Computed values

Ni3Pd3C2 (C2)
functional: DFT-LDA
remark: doubtful: it includes the strain energy of another functional's geometry
mixing energy relative to Ni3C and Pd3C in the R-3c structure: 45.59 meV atom⁻¹